Calculated properties

With r²SCAN, we obtain for rhombohedral Mg$_6$In$_{12}$Sn in R-3m, No. 166 a states at Fermi level with spin-orbit coupling of 0.45 per eV per atom.
With r²SCAN, we obtain for tetragonal SrPd$_4$Te$_2$ in P4$_2$/mnm, No. 136 a states at Fermi level with spin-orbit coupling of 0.50 per eV per atom.
With r²SCAN, we obtain for tetragonal Hf$_2$CuAs$_4$ in P-4m2, No. 115 a states at Fermi level with spin-orbit coupling of 0.17 per eV per atom.
With r2SCAN+rVV10, we obtain for monoclinic K$_3$Np$_2$HfS$_6$ in C2/m, No. 12 a states at Fermi level with spin-orbit coupling of 0.34 per eV per atom.